Crystal	Functional	Remark	Log10 of the rate of crossing the barrier through the sheet in s⁻¹ (from where it lands, 25 °C)	Log10 of the rate of crossing the barrier through the sheet in s⁻¹ (from where it lands, 400 °C)
single Cl atom interacting with a perfect free-standing monolayer of 1H-MoS2	transition-state theory on HSE06-D3(BJ) on r²SCAN+rVV10 geometries	not checked against measurements; bonds of the sheet break open; new bonds form within the sheet; the atom probably desorbs more easily than it passes; rough, by a factor of ten or more; no tunnelling	-117.0	-45.6
one Si atom on free-standing graphene with a divacancy rebuilt as three pentagons and three heptagons	transition-state theory on RPBE-D3(0) on r²SCAN+rVV10 geometries	not checked against measurements; bonds of the sheet break open; rough, by a factor of ten or more; no tunnelling	-40.5	-11.0